SrFeCoSi2 (I-4m2), (100) surface, 7.9 Å film by PBEsol+DMFT => maximum long-time d-shell magnetic moment in the paramagnetic phase 1.477 μB, largest equal-time local magnetic moment of any d shell 2.029 μB
ZrSnS4 (C2/m) by HSE06+D3(BJ) => calculated bandgap 1.82 eV